First-principles data

the post-reaction complex of the ligand exchange Hf(CH3O)4 + Zn(C2H5)2 → Hf(C2H5)(CH3O)3 + Zn(C2H5)(CH3O) in the gas phase (S = 0) was studied in ωB97X-D3(BJ), where its interatomic distance R(Hf-O) for the bond cleaved during the reaction equals 2.16 Å, its Hf-O Mayer bond order (bond broken by the reaction) equals 0.46, its interatomic distance R(Zn-C) for the bond cleaved during the reaction equals 3.89 Å, its Zn-C Mayer bond order (bond broken by the reaction) equals 0.00, its d(Hf–C) for the bond formed by the reaction equals 2.24 Å and its Hf-C MBO (bond formed on reaction) equals 0.98.
Within B3LYP-D4/C-PCM, transition state 1 in the aqueous-phase Hf–O scission of the HfO2 model cluster Hf(OH)3-OHf(OH)3 by H3PO4 (1 further explicit water, etchant at 1 mol/L, a path on which the metal first binds the new group; at this point: Hf-O forms) is found to have a distance between the central Hf and the leaving O of 1.971 Å, an imaginary-mode frequency ν_i (magnitude) of 70 1/cm, a bond-forming Hf–O distance of 3.220 Å and a forming bond–leaving group bond angle of 82 degrees.
Within B3LYP-D4/C-PCM, the first transition state in the aqueous cleavage of the Hf-O bond of HfF3-OHf(OH)3 (a cluster model of HfO2) by HF with H3O⁺ (3 further explicit waters, etchant at 1 mol/L, its parts already together, a path on which the metal first binds the new group; at this point: Hf-F forms) is found to have a distance between the central Hf and the leaving O of 2.148 Å, an imaginary-mode frequency ν_i (magnitude) of 126 1/cm, a bond-forming Hf–F distance of 2.856 Å and a forming bond–leaving group bond angle of 78 degrees.
Within B3LYP-D4/C-PCM, the intermediate in the aqueous cleavage of the Hf-O bond of Hf(OH)3-OZr(OH)3 (a cluster model of doped or mixed HfO2) by F⁻ (3 further explicit waters, etchant at 1 mol/L, a path on which the metal first binds the new group; at this point: with the bond whole and a new group other than water on the metal) is found to have a distance between the central Hf and the leaving O of 2.179 Å, a Hf–F distance to the incoming group of 2.036 Å and a new bond–leaving group bond angle of 87 degrees.